DFT results

| Crystal | Symmetry | Theory | Calculated energy band gap [eV] |
|---|---|---|---|
| BrCl₅CsLiTe | P1 | hybrid DFT (HSE06) | 3.73 |